Computed values

An O atom (bonded to 2 Ga and 1 Zn; 2.71 Å from the defect) at an O vacancy (charge 0; the missing O was bonded to 3 Ga; nearest metals Ga at 1.3 Å, Ga at 1.8 Å, Ga at 2.9 Å, Zn at 3.4 Å and Ga at 3.5 Å) in Ga-Zn-O in the amorphous phase (Ga:Zn at. ratio 2:1) was studied in LAK on r2SCAN geometries (remark: such values missed their lab check; a learned potential made the glass; includes a lasting rearrangement of the glass; the sign means little, as η is near 1), where its oxygen-17 quadrupolar coupling C_Q equals 3.88 MHz. An O atom (bonded to 1 In and 2 Ga; 2.54 Å from the defect) at an O vacancy (charge 0; the missing O was bonded to 3 Ga; nearest metals Ga at 1.9 Å, Ga at 2.2 Å, Ga at 2.4 Å, Ga at 2.6 Å and Ga at 3.9 Å) in In-Ga-O in the amorphous phase (In:Ga at. ratio 1:5) was studied in r²SCAN (remark: such values missed their lab check; a learned potential made the glass), where its oxygen-17 quadrupolar coupling C_Q equals 5.90 MHz and its quadrupolar asymmetry parameter ηQ equals 0.27. An O atom (bonded to 2 In, 1 Ga and 1 Zn; 2.52 Å from the defect) at an O vacancy holding one H (charge -1; as H on metal; the missing O was bonded to 1 In, 2 Ga and 1 Zn; nearest metals Zn at 1.9 Å, Ga at 1.9 Å, In at 2.5 Å, Ga at 2.9 Å and Ga at 3.1 Å) in amorphous InGaZnO4 was studied in HSE06 on r2SCAN geometries (remark: such values missed their lab check; a learned potential made the glass; it may ionize in a larger cell; metals trap two of the electrons, and in HSE06 such forms are almost never as stable as charge +1; includes a lasting rearrangement of the glass), where its oxygen-17 quadrupolar coupling C_Q equals 5.42 MHz. Within LAK on r2SCAN geometries, an O atom (bonded to 4 In; 3.34 Å from the defect) at interstitial H (charge -1; as a hydroxyl; nearest metals Zn at 2.4 Å, In at 2.8 Å, In at 2.9 Å, In at 3.0 Å and In at 3.1 Å) in In-Zn-O in the amorphous phase (In:Zn at. ratio 2:1) (remark: such values missed their lab check; a learned potential made the glass; metals trap two of the electrons, and in HSE06 such forms are almost never as stable as charge +1) is found to have an oxygen-17 quadrupolar coupling C_Q of 1.12 MHz. Within HSE06 on r2SCAN geometries, an O atom (bonded to 1 Ga and 2 Zn; 2.67 Å from the defect) at an O vacancy holding one H (charge -1; as H on metal; the missing O was bonded to 1 Ga and 2 Zn; nearest metals Zn at 1.5 Å, Zn at 2.1 Å, Ga at 2.7 Å, Ga at 2.9 Å and Ga at 3.4 Å) in amorphous Ga-Zn oxide (Ga:Zn = 1:1) (remark: such values missed their lab check; a learned potential made the glass; metals trap two of the electrons) is found to have an oxygen-17 quadrupolar coupling C_Q of 5.11 MHz. Within HSE06 on r2SCAN geometries, an O atom (bonded to 1 In, 1 Ga and 2 Zn; 2.63 Å from the defect) at an O vacancy (charge 0; the missing O was bonded to 1 In, 1 Ga and 2 Zn; nearest metals Ga at 1.4 Å, Zn at 1.6 Å, Zn at 1.7 Å, In at 2.7 Å and Zn at 3.3 Å) in amorphous indium gallium zinc oxide with an atomic ratio of In:Ga:Zn = 5:1:6 (remark: such values missed their lab check; a learned potential made the glass) is found to have an oxygen-17 quadrupolar coupling C_Q of -2.73 MHz. Within r²SCAN, an O atom (bonded to 3 Ga; 3.89 Å from the defect) at interstitial H (charge -1; as H on metal; nearest metals Ga at 1.7 Å, Ga at 1.9 Å, Ga at 2.8 Å, Ga at 3.2 Å and Ga at 3.3 Å) in Ga₂O₃ (amorphous) (remark: such values missed their lab check; a learned potential made the glass; usually not the lowest form at this charge) is found to have an oxygen-17 quadrupolar coupling C_Q of 4.28 MHz and a quadrupolar asymmetry parameter ηQ of 0.11. An O atom (bonded to 3 In and 1 Ga; 3.37 Å from the defect) at an O vacancy with one H 3.6 Å away (charge -1; as H on metal; the missing O was bonded to 3 In and 1 Zn; the metals nearest to the vacant site are In at 1.7 Å, In at 2.0 Å, In at 2.3 Å, In at 3.5 Å and In at 3.9 Å) in amorphous In-Ga-Zn oxide (In:Ga:Zn = 10:1:1) was studied in r²SCAN (remark: such values missed their lab check; a learned potential made the glass; it may ionize in a larger cell; metals trap two of the electrons, and in HSE06 such forms are almost never as stable as charge +1), where its oxygen-17 quadrupolar coupling C_Q equals 3.79 MHz and its quadrupolar asymmetry parameter ηQ equals 0.26. An O atom (bonded to 4 In; 2.68 Å from the defect) at an O vacancy (charge +2; the missing O was bonded to 4 In; nearest metals In at 2.3 Å, In at 2.5 Å, In at 2.5 Å, In at 2.7 Å and In at 3.7 Å) in In₂O₃ (amorphous) was studied in HSE06 on r2SCAN geometries (remark: such values missed their lab check; a learned potential made the glass), where its oxygen-17 quadrupolar coupling C_Q equals 3.03 MHz. Within r²SCAN, an O atom (bonded to 3 Ga; 2.69 Å from the defect) at an O vacancy (charge 0; the missing O was bonded to 2 Ga and 1 Zn; nearest metals Ga at 1.2 Å, Ga at 1.6 Å, Zn at 2.5 Å, Ga at 3.1 Å and Ga at 3.3 Å) in Ga-Zn-O in the amorphous phase (Ga:Zn at. ratio 5:1) (remark: such values missed their lab check; a learned potential made the glass) is found to have an oxygen-17 quadrupolar coupling C_Q of 5.99 MHz and a quadrupolar asymmetry parameter ηQ of 0.39. An O atom (bonded to 3 In and 1 Ga; 3.99 Å from the defect) at an O vacancy (charge +2; the missing O was bonded to 2 In and 1 Ga; nearest metals Ga at 1.8 Å, In at 2.0 Å, In at 2.5 Å, In at 3.4 Å and Zn at 3.5 Å) in amorphous indium gallium zinc oxide with an atomic ratio of In:Ga:Zn = 3:1:1 was studied in HSE06 on r2SCAN geometries (remark: such values missed their lab check; a learned potential made the glass; includes a lasting rearrangement of the glass), where its oxygen-17 quadrupolar coupling C_Q equals -1.68 MHz. An O atom (bonded to 1 Ga and 2 Zn; 3.59 Å from the defect) at an O vacancy holding one H (charge -1; as H on metal; the missing O was bonded to 4 Zn; nearest metals Zn at 1.6 Å, Zn at 1.8 Å, Zn at 2.1 Å, Zn at 2.3 Å and Zn at 3.1 Å) in Ga-Zn-O in the amorphous phase (Ga:Zn at. ratio 1:5) was studied in LAK on r2SCAN geometries (remark: such values missed their lab check; a learned potential made the glass; it may ionize in a larger cell; metals trap two of the electrons, and in HSE06 such forms are almost never as stable as charge +1), where its oxygen-17 quadrupolar coupling C_Q equals 4.63 MHz. Within r²SCAN, an O atom (bonded to 4 In at 2.11 to 2.22 Å) in amorphous In-Ga-Zn oxide (In:Ga:Zn = 2:1:3) (defect-free, quenched sample 7) (remark: such values missed their lab check; a learned potential made the glass) is found to have an oxygen-17 quadrupolar coupling C_Q of 2.20 MHz and a quadrupolar asymmetry parameter ηQ of 0.72. Within r²SCAN, an O atom (bonded to 2 In and 1 Ga at 1.83 to 2.14 Å) in amorphous indium gallium zinc oxide with an atomic ratio of In:Ga:Zn = 3:2:1 (quenched, defect-free, sample ID 7) (remark: such values missed their lab check; a learned potential made the glass) is found to have an oxygen-17 quadrupolar coupling C_Q of 5.34 MHz and a quadrupolar asymmetry parameter ηQ of 0.19. An O atom (neighbours Zn at 1.93 Å (which has 4 O), Zn at 2.04 Å (5 O), Zn at 2.05 Å (5 O), Zn at 2.14 Å (5 O); 2.7 Å from the defect) at interstitial H (charge -1; as H on metal; nearest metals Zn at 1.6 Å, Zn at 1.8 Å, Zn at 2.7 Å, Zn at 3.0 Å and Ga at 3.1 Å) in amorphous indium gallium zinc oxide with an atomic ratio of In:Ga:Zn = 1:1:4 was studied in LAK on r2SCAN geometries (remark: such values missed their lab check; a learned potential made the glass; usually not the lowest form at this charge), where its oxygen-17 quadrupolar coupling C_Q equals 2.67 MHz and its quadrupolar asymmetry parameter ηQ equals 0.73. Within HSE06 on r2SCAN geometries, an O atom (bonded to 2 In, 1 Ga and 1 Zn; 3.75 Å from the defect) at an O vacancy (charge 0; the missing O was bonded to 2 In, 1 Ga and 1 Zn; nearest metals Ga at 2.2 Å, Zn at 2.2 Å, In at 2.3 Å, In at 2.6 Å and In at 3.0 Å) in amorphous indium gallium zinc oxide with an atomic ratio of In:Ga:Zn = 2:1:1 (remark: such values missed their lab check; a learned potential made the glass; includes a lasting rearrangement of the glass) is found to have an oxygen-17 quadrupolar coupling C_Q of -2.19 MHz.